Simulation summary

Q: What does BLYP give for fluorite-type strontium chloride?
A: The highest vibrational frequency at Γ including longitudinal-transverse optical splitting is 210 cm^-1 and the ωLO(Γ) is 210 cm^-1.
As measured, SrCl2 (Fm-3m) has a zone-centre LO phonon of 223 cm⁻¹ (fluorite, single crystal, 300 K, infrared reflectivity).

Task: estimate the PBEsol result for manganese metasilicate clinopyroxene.
Answer: E_f -2.2 eV atom⁻¹
Measurements on MnSiO3 (P-1) find a formation enthalpy of -302.5 kcal/mol (298 K, crystalline).